Calculated properties

- Ti(0001) with 5.1 Cl per nm² on its terrace, etch step *TiCl + *Cl → TiCl2(g) (the Ti is an adatom, and takes Cl from the terrace), 1.19 nm² cell: r2SCAN+rVV10 (remark: not checked against measurements; r2SCAN+rVV10's magnetism here may be an artefact; the saddle may be that of another motion) barrier height 0.23 eV, transition-state energy relative to the adsorbed products 0.34 eV
- Cl-terminated Si(100)-(2×1), one Cl per dimer atom, etch step (*Si)2(*SiCl)Si• + IF5(g) → (*Si)2(*SiCl)SiF + IF4(g) (the dangling bond taking F from IF5), periodic surface cell, 1.18 nm² in area: RPBE//r2SCAN+rVV10 (remark: r2SCAN+rVV10 missed its lab check on barriers; semilocal DFT tends to lower or remove radicals' barriers) intrinsic barrier from the adsorbed state -0.02 eV, apparent activation barrier relative to the separated reactants 0.19 eV
- bare TiN(100), reaction Ru(EtCp)(dmpd) → Ru(EtCp)* + dmpd* (Ru(EtCp)(dmpd) = (2,4-dimethylpentadienyl)(ethylcyclopentadienyl)ruthenium) at a full inhibitor layer of trimethoxy(propyl)silane (bound by Si(nPr)(OMe)3 → SiC5H13O2* + CH3O*; 1.7 per nm²), 1.78 nm² cell: r2SCAN+rVV10 (remark: not checked against measurements; a structure isn't fully relaxed; from a constrained structure, not a true saddle; its electronic state is in doubt) transition-state energy relative to the adsorbed state 5.18 eV
- clean (110) surface of tungsten, reaction MoO2Cl2 → MoCl* + O* + O* + Cl* (in which further bonds part too), 1.13 nm² of surface per supercell: optB88-vdW//r2SCAN+rVV10 (remark: r2SCAN+rVV10 missed its lab check on barriers; a higher saddle may lie on the way; a lower path may exist; other bonds change too; the adsorbed molecule has a nearly broken bond) transition-state energy relative to the adsorbed state 0.26 eV
- amorphous Si$_{3}$N$_{4}$ bearing 4.3 fluorine atoms and 4.3 NH groups per square nanometer, reaction RuO4 → RuO4* (in which the surface's N-Si bond parts), 1.16 nm² of surface per supercell: r2SCAN+rVV10 (remark: this method missed its lab check on barriers; its edge-sharing tetrahedra may be unusually reactive; one patch of a glass that a learned potential made; the slab has a lower form) transition-state energy relative to the adsorbed state 1.10 eV, ΔE$_{TS}$ (vs. separated reactants) 0.52 eV
- α-cristobalite SiO2(101) with 4.9 single silanols per nm², etch step (*CH2)SiF2(CH3) + H2O(g) → *CH3 + SiF2(CH3)(OH)(g) (H2O breaking the last Si-C back bond), 1.63 nm² cell: r2SCAN+rVV10 (remark: this method missed its lab check on barriers) ΔE‡ relative to the adsorbed reactants 2.21 eV, transition state energy E$_{TS}$ referenced to the free reactants 1.51 eV, backward activation energy E$_{a}$,b (adsorbed products as reference) 2.68 eV
- otherwise hydrogen-covered silicon (001)-(2×1) surface, reaction SiH3CH3(g) → SiH3* + CH3* (dissociative adsorption) at neighbouring atoms of two dimers in one row (bare Ge and bare Ge), slab model with a 2.36 nm² lateral cell: RPBE//r2SCAN+rVV10 (remark: r2SCAN+rVV10 missed its lab check on barriers) forward reaction barrier from the adsorbed state 1.26 eV, relative energy of the transition state (zero = separated reactants) 1.34 eV, reverse activation energy 2.63 eV, overall reaction barrier, maximum energy rise from any state to a subsequent state 1.34 eV
- bare InP (110) surface, reaction AsH2C(CH3)3(g) → AsHC(CH3)3* + H* (dissociative adsorption; AsHC(CH3)3 goes to the In atom and H to the P atom) at two bonded surface atoms (bare In and bare P), simulation box cross-sectional area: 1.47 nm2: HSE06-D3(BJ)//r2SCAN+rVV10 (remark: r2SCAN+rVV10 missed its lab check on barriers) barrier height ΔE‡ referenced to the adsorbed reactant state 1.19 eV, transition state energy E$_{TS}$ referenced to the non-interacting reactants -0.04 eV, reverse activation energy 1.30 eV
- amorphous HfO2 with 6.7 OH per nm², reaction OH* + PhSH → SPh* + H2O (PhSH = benzenethiol), 1.19 nm² cell: r2SCAN+rVV10 (remark: this method missed its lab check on barriers; an approximate top, which may be no true saddle; one patch of a glass that a learned potential made) transition-state energy relative to the adsorbed state 0.09 eV, ΔE$_{TS}$ (vs. separated reactants) -0.97 eV
- SnO$_{2}$ (rutile, P4₂/mnm, clean (110) surface), ligand transfer O* + Hhfac → O-H* + hfac*, which hands hfac to a top Sn atom (originally bonded to 5 O), periodic surface cell, 1.29 nm² in area: HSE06-D3(BJ)//r2SCAN+rVV10 (remark: not checked against measurements; a lower path may exist; sensitive to the slab's thickness) intrinsic barrier from the adsorbed state 0.15 eV, apparent activation barrier relative to the separated reactants -1.32 eV, reverse activation energy 1.73 eV, overall activation energy, taken as the largest climb from any state to a later one 0.15 eV
- bare SrO-terminated tetragonal SrTiO$_{3}$(001), etch step *Sr + *OH + HF(g) → *Sr-F + H2O(g) (HF turning OH into H2O, with its F going to Sr; once the site has reacted with 1 HF), periodic surface cell, 1.21 nm² in area: RPBE//r2SCAN+rVV10 (remark: not checked against measurements; a higher saddle may lie on the way; a lower path may exist; the saddle covers only a later part of the step) transition-state energy relative to the initial state of the path 0.29 eV, apparent activation barrier relative to the separated reactants -0.95 eV, maximum energy climb along the path through desorption, from any state to a later one 0.60 eV
- H-covered Si0.75Ge0.25(001)-2×1, strained to the lattice of Si (−1.0%), reaction Si3H8(g) + H* → SiH3* + Si2H6(g) (exchange with a surface group; the molecule's Si atom gives one of its own H atoms to the leaving group, and takes the surface's) at a surface Si atom, 2.36 nm² cell: ωB97M-V//r2SCAN+rVV10 (remark: not checked against measurements; one random arrangement of the alloy) forward reaction barrier from the adsorbed state 2.06 eV, relative energy of the transition state (zero = separated reactants) 1.45 eV, energy barrier of the reverse surface reaction, from adsorbed products 2.06 eV, overall barrier height, largest energy difference between any state and a later, higher one, counting desorption 2.06 eV